First-principles data

GaSe in P-6m2 by G0W0@r2SCAN (with r2SCAN's spin-orbit coupling added) → theoretical minimum direct band gap (G0W0+SOC) 1.88 eV, theoretical offset of the smallest direct gap above the band gap in G0W0 with SOC 0.00 eV
Cu3 Ga1 Ni9 V3 in #11, (001)-oriented surface, spin-unpolarized by r²SCAN → work function Φ 5.0 eV
Sr3La2Pb3 in P63/mcm, (10-12) surface, slab: large by r²SCAN → meta-GGA (r2SCAN) adsorption energy for *H -0.80 eV, meta-GGA (r2SCAN) adsorption energy for *N -1.88 eV, hydrogen adsorption energy minus nitrogen adsorption energy with the r2SCAN meta-GGA functional 1.08 eV
Ba6Mg23 in Fm-3m, (111) surface by GGA-PBEsol → surface energy σ 0.6 J/m2
Dy1 O3 Sb1 in #62 by r²SCAN → formation energy -2.6 eV atom⁻¹
NaHf4Cu2Si4As2Se2Cl in I4/mmm by r2SCAN+rVV10 → net spin moment 0.0 μB per atom
Mn7 O48 Se8 Sr8 V1 in #149 by r2SCAN+U → mass density 4.65 g/cc, energy above the convex hull of competing phases 88 meV per atom
Cu2 Ge1 Se4 Sr1 in #23 by HSE → theoretical band gap 0.6 eV
As2 La1 Li3 in #166 by r²SCAN → formation energy -1.0 eV atom⁻¹
Sc6AgPb in P-6m2 by r²SCAN (remark: the magnetic order is undecided) → net spin moment 0.4 μB per atom
Ba3 F11 Ta1 in #36 by r2SCAN+rVV10 → net spin moment 0.0 μB per atom
Cs3 N8 Si2 W2 in #25 by r²SCAN → mass density 5.51 g/cc, energy above the convex hull of competing phases 146 meV per atom, cohesion energy 5.10 eV atom⁻¹, DOS at the Fermi level 0.20 per eV per atom
As1 Cd1 Se1 Y1 in #156 by DD-r2SCANH with spin-orbit coupling → DD-r2SCANH minimum direct gap minus fundamental gap 0.47 eV
Ca1 Mo2 O7 in #4, (100)-oriented surface by r²SCAN → ionization potential (IP) 7.6 eV
Bi2 Co1 Ir1 Se2 in #4 by r2SCAN+rVV10 (remark: the magnetic order is undecided) → net spin moment 0.0 μB per atom
Ag2 S1 Sn1 Te3 Zn1 in #8 by r2SCAN+rVV10 → formation energy -0.3 eV atom⁻¹